At the G0W0@r2SCAN, plus r2SCAN's shift by spin-orbit coupling level, alpha-Sb5O7I (on the r2SCAN+rVV10 structure) shows a calculated band gap Eg of 4.08 eV. Experimentally, it has an optical gap of 3.3 eV (2MC, single crystal, 298 K, optical absorption edge).
At the HSE06+D3 level, CdI2-type titanium dichloride (remark: it relaxed far from the starting structure) shows a calculated band gap Eg of 2.44 eV.